First-principles data

Crystal, Case, Method, Distance r(C–N) to the nearest N (counting atoms neighbouring C or its initial position) [angstrom], C–N stretching force constant for the nearest N among the neighbors of C and of its initial site [eV/Å²], Distance r(C–Al) to the nearest Al (counting atoms neighbouring C or its initial position) [angstrom], C–Al stretching force constant for the nearest Al among the neighbors of C and of its initial site [eV/Å²], Interatomic distance from C to its 2nd nearest Al among the neighbours of C and of its original site [angstrom], C–Al bond-stretching force constant k (2nd closest Al among the neighbours of C and of its original site) [eV/Å²]
aluminum nitride (AlN), "carbon substituting for nitrogen (C_N), charge +5, C relaxed off the site, like an interstitial beside a vacancy", DFT (PBEsol), 1.21, 76.1, 2.00, 8.3, 2.40, 3.7